DFT results

Calculations on ScIn2GaO6 [R3] (+1.5% isotropic strain within the (0001) plane) with GGA-PBEsol yield a CBM effective mass of 0.26 m0.
Calculations on zinc tetraphosphide (ZnP4) [P41212] (uniaxial strain ε = +1.2% along [100]) with GGA-PBEsol (remark: doubtful) yield a CBM effective mass of 0.53 m0.